{"formula": "Ti-doped monoclinic Hf₀.₇₅Zr₀.₂₅O₂ (P21/c) with 6.25% of cation sites substituted", "case": "stress-free, one quasi-random Hf23Zr7Ti2O64 cell", "xc": "r²SCAN+rVV10", "mean Born effective charge of Ti [e]": 5.09, "mean Born effective charge of Hf [e]": 5.19, "mean Born effective charge of Zr [e]": 5.25, "mean Born effective charge of O [e]": -2.60}